DFT results

With HSE06 on r2SCAN geometries, we obtain for an O atom (bonded to 1 In and 2 Ga; 3.22 Å from the defect) at an O vacancy (charge 0; the missing O was bonded to 1 In and 2 Ga; nearest metals Ga at 1.7 Å, In at 1.8 Å, Ga at 2.4 Å, Ga at 3.4 Å and Ga at 3.4 Å) in amorphous In-Ga oxide (In:Ga = 1:2) (remark: such values missed their lab check; a learned potential made the glass; it may ionize in a larger cell) a ¹⁷O C_Q of 4.98 MHz. Calculations on a C atom (in C4H10Al; bonded to 3 H and C; one of 2 alike) of reacted AlEt3 (split into C4H10AlF (with F from the slab, on F) and C2H5 (on Si)) on Si(100)-(2×1):F with F–Si–Si–F dimers (coverage 0.85 × 10¹⁴ cm⁻²) with r2SCAN+rVV10 (remark: other products may be lower) yield a r(C-H) of 1.09 Å, a length of the C–C bond of 1.54 Å and a z − z(top heavy atom of the adsorbate-free surface) of 2.2 Å. With harmonic transition-state theory on r2SCAN+rVV10//rev-vdW-DF2, we obtain for the dissociation of SiH3CH3* into SiH2CH3* and H* on the Si-terminated C54 TiSi2(111) surface precovered with 17.6 Ti atoms/nm² (surface cell area 1.36 nm²) (remark: the same calculation in rev-vdW-DF2 missed its lab check on clean surfaces' barriers; the program warned about an electronic state; an adsorbed state may be short-lived; it may split as it lands) a log10 of the forward rate constant in s⁻¹ at 200 °C of 12.9, a log10 of the forward rate constant in s⁻¹ at 300 °C of 12.9 and a log10 of the forward rate constant in s⁻¹ at 400 °C of 13.0. With r2SCAN+rVV10//rev-vdW-DF2, we obtain for SiH2CH3 adsorbed on Ni/Si-terminated NiSi(111) precovered with 1.9 acac per nm² (1.54 nm² cell, acac: acetylacetonate) (remark: the same calculation in rev-vdW-DF2 missed its lab check on clean surfaces; the clean surface's cell may differ in width) an E_ads − E_ads(clean surface), positive if weaker of 0.10 eV. With rev-vdW-DF2, we obtain for AlH(CH3)2 adsorbed on Al-terminated RuAl(100) precovered with 1.9 tmm per nm² (1.07 nm² cell, tmm: trimethylenemethane) (remark: this method missed its lab check on clean surfaces) a chemisorption or physisorption energy (negative if bound) of -1.99 eV and an E_ads − E_ads(clean surface), positive if weaker of 0.00 eV. With r2SCAN+rVV10//rev-vdW-DF2, we obtain for adsorbed Ru(acac)2(CO)2 → adsorbed Ru(acac)(CO)2 + adsorbed acac on Ru(0001) pre-covered by Zn at 15.7 nm⁻² (1.59 nm² cell, acac: acetylacetonate) (remark: the same calculation in rev-vdW-DF2 missed its lab check on clean surfaces' barriers; DFT didn't follow the whole path) an activation barrier relative to the adsorbed reactant of 0.92 eV and a transition-state level on the energy profile, with the gas-phase reactant as zero of 0.25 eV. With rev-vdW-DF2, we obtain for the reaction Rh(cod)(Cp)* → Rh(Cp)* + cod* on Rh(111) precovered with 7.6 CO per nm² (1.57 nm² cell, cod: 1,5-cyclooctadiene) (remark: this method missed its lab check on clean surfaces' barriers; the barrier may be too high, as the path starts above the reactants' lowest state; any barrier to entering the layer is left out; DFT didn't follow the whole path) a transition-state level on the energy profile, with the gas-phase reactant as zero of -0.19 eV. Calculations on the splitting of surface-bound CH3CH2I into surface-bound CH2CH2I and H on the molybdenum (110) surface already carrying 2.3 cyclopentadienyl ligands per square nanometer (surface cell area 1.75 nm²) with optB88-vdW//rev-vdW-DF2 (remark: the same calculation in rev-vdW-DF2 missed its lab check on clean surfaces' barriers; the clean surface's value is doubtful; the saddle is mainly another motion than the bond's breaking; the clean surface's cell may differ in width; further bonds break past the saddle; the top lies below the separated reactants or products) yield a TS energy shift, covered minus clean surface, gas-referenced of 0.08 eV. With RPBE//r2SCAN+rVV10, we obtain for the ligand transfer O* + COF2 → O-COF* + F*, which hands F to a top Al atom (originally bonded to 3 O) on clean α-Al2O3(0001) (1.37 nm² surface cell) (remark: not checked against measurements; a barrierless path may exist; a higher saddle may lie on the way; the saddle covers only a later part of the step; the saddle covers only part of the step) an activation barrier in the reverse direction of 1.49 eV. With r2SCAN+rVV10, we obtain for the band of the torsion of OH bonded to Si (mixed with the motion of the slab's own bonds; skeletal bend at Si bonded to four O; the higher in wavenumber of 2 such; one mode per cell) at the reacting site after the step O-H* + SiMe3(OEt) → O-SiMe2(OEt)* + CH4 on amorphous SiO2 surface carrying 4.1 × 10¹⁴ OH/cm² (cell area 1.5 nm²) (remark: such values missed their lab check in r2SCAN+rVV10; one small patch, and a learned potential made the glass; the product may have lower forms; less sure, as it couples to atoms that were held) a harmonic wavenumber of 790 cm⁻¹. With r2SCAN+rVV10, we obtain for the band of the torsion of OH bonded to Hf (mixed with the motion of the slab's own bonds; one mode per cell) at the reacting site before the step O-H* + TaCl5 → O-TaCl4* + HCl on hydroxylated m-HfO2(-111) surface (OH coverage: 2.3 nm⁻² terminal, 2.3 nm⁻² bridging) (cell area 1.3 nm²) (remark: such values missed their lab check in r2SCAN+rVV10; less sure, as it couples to atoms that were held) a harmonic wavenumber of 552 cm⁻¹. With DD-r2SCAN, we obtain for Ca_Y-H_i in cubic Y2O3 (charge-state-specific ground-state geometry) (remark: the supercell may bias an open shell's anisotropy; not checked against measurements) a lowest principal elastic dipole moment at charge +1 and EF = Ev (positive sign: defect expands the lattice) of 3.9 eV, a median eigenvalue of Pij for q = +1 and EF = Ev (positive = lattice expansion) of 4.5 eV and a maximum eigenvalue of the elastic dipole tensor Pij for q = +1 and EF = E_VBM (positive = expansive) of 9.5 eV. Calculations on an ordered monolayer of the sulfonic acid C4H10O3S (R-SO3H → RSO3* + H*, R = butyl, H* on a surface anion) on bare tetragonal SrTiO3(001), SrO-ended (molecules packed at 2.2 per nm², 2 to a cell) with optB88-vdW on rev-vdW-DF2 geometries (remark: this kind of calculation missed its lab check; such changes were mostly too negative) yield a work function change upon coating (vacuum level shift, no band bending) of 1.17 eV. With DFT-r2SCAN, we obtain for an O atom (bonded to 2 Ga and 1 Zn; 3.05 Å from the defect) at an O vacancy holding one H (charge +1; as H on metal; the missing O was bonded to 1 Ga and 3 Zn; nearest metals Ga at 1.8 Å, Zn at 2.0 Å, Zn at 2.5 Å, Zn at 2.7 Å and Ga at 3.2 Å) in amorphous Ga-Zn mixed oxide with a molar Ga-to-Zn ratio of 1:5 (remark: not checked against measurements; a learned potential made the glass; without the cell's charged background, about 0.2 eV higher per unit of positive charge; with the core hole its sign may differ) an initial-state O 1s core-level binding energy shift relative to the O average in the defect-free film of 0.28 eV and an initial-state ΔBE(O 1s) vs. the same atom without the defect of 0.15 eV. Calculations on the hydroxylated MgO(111) surface (13.1 bridging OH per nm²) after adsorption of 4.4 HCl per nm² (0.92 nm² surface cell) with HSE06//r2SCAN+rVV10 (remark: a rebuilt layer, which a real surface needn't reach) yield a vacuum potential energy step change from the unmodified surface, relative to the deep-slab potential of 3.49 eV. With HSE06 ΔSCF on r2SCAN geometries, we obtain for O_C-S_C in 4H-SiC (4H polytype, charge +2, on the C site with 4 Si at 1.89 Å, atom: O with 3 Si at 1.76 to 1.95 Å, part of the defect) (remark: such values missed their lab check) an O 1s core-level binding energy shift relative to substitutional O on the C site in charge state +2 of -1.09 eV. Calculations on N2 on an otherwise clean Ta(110) surface (molecular adsorbate, areal density 0.81 nm⁻²) with rev-vdW-DF2 yield a shortest N-Ta bond length between adsorbate and surface of 2.07 Å. Calculations on wurtzite AlN alloyed with Sr and Hf at 12.5% and 12.5% of the cation sites, respectively (zero stress, single Al36Sr6Hf6N48 SQS, lowest-energy unconstrained switching path found, 48 f.u. reversed) with DFT-r2SCAN (remark: not checked against measurements) yield a switching barrier Eb of 41.2 meV per formula unit. Calculations on a single Ag adatom on uncoated RuO2(110) with transition-state theory on RPBE with rev-vdW-DF2's prefactor (remark: the same calculation in r2SCAN+rVV10 missed its lab check on barriers; the search for paths was incomplete; the slab's magnetism may be an artefact; only a scale, as the barrier is under 3 kT) yield a hopping rate per path in the easiest direction at 100 °C of 2.2e+11 s⁻¹, a hopping rate per path in the easiest direction at 250 °C of 4.5e+11 s⁻¹ and a hopping rate per path in the easiest direction at 400 °C of 6.6e+11 s⁻¹. With r2SCAN+rVV10, we obtain for polar orthorhombic (Pca21) HfO2 with Ti on 12.5% of the cation sites ((001) film at -2% biaxial strain, one quasi-random Hf28Ti4O64 cell, uniform polarization reversal with oxygen crossing the cation planes, through Pbcm) a volume per cation at the transition state of 31.43 Å³ and a theoretical VBM–CBM gap (at the transition state) of 3.43 eV. With ωB97M-V//r2SCAN+rVV10, we obtain for the etch reaction ZrO2(s) + 4 CH3COOH(g) → Zr(CH3COO)4(g) + 2 H2O(g) of periodic bulk crystal of ZrO2 [P21/c] (remark: only r2SCAN+rVV10 has a lab check's verdict) a ΔE_rxn per atom removed (overall reaction) of 0.37 eV. Calculations on an O vacancy with added NH near the interface of amorphous HfO2 on amorphous SiO2 (1.2 Å into the amorphous HfO2 from interface 1) with DFT-r2SCAN (remark: one site in one model; a metastable level in HSE06; the passivant doesn't stay bonded at the defect; the defect moves or rebonds away from this site; includes a wider rearrangement of the stack; an unsure charge correction; its depth differs with its charge; the same calculation in HSE06 missed its lab check) yield a (+5/+4) charge transition level above the VBM of amorphous HfO2 of 1.63 eV. Calculations on the Si-Si bond oxidation of SiF3-SiF3 (silicon cluster model) by H2O2 in aqueous solution (stepwise oxidation mechanism, 3 additional explicit waters, etchant concentration 1 mol/L) with LC-ωPBE-D3(BJ)/SMD//B3LYP-D4 (remark: this method missed its lab check) yield a free energy of activation ΔG_act (25 °C, max. rise from reactants or any prior minimum) of 52.2 kJ/mol and a lg(k/s⁻¹) per bond from Eyring theory at 25 °C and c(etchant) = 1 mol/L of 3.6. With harmonic transition-state theory on optB88-vdW//rev-vdW-DF2, we obtain for the surface reaction SiH3N(CH3)2_ad → SiH2N(CH3)2_ad + H_ad on Si-terminated MoSi2(112) (tetragonal phase) in the presence of 19.4 coadsorbed Mo per nm² (surface cell area 1.24 nm²) (remark: the same calculation in rev-vdW-DF2 missed its lab check on clean surfaces' barriers; the surface itself rearranges; the layer rearranges into a lower form than its reference; the barrier may be far too high, as the top wasn't joined to the reactant; no saddle, as the path falls straight to the products; may be too fast, as any rise to the separated fragments isn't counted; further bonds break past the saddle) a log10 γ at 300 °C, γ = reaction probability per gas-surface collision of 0.0.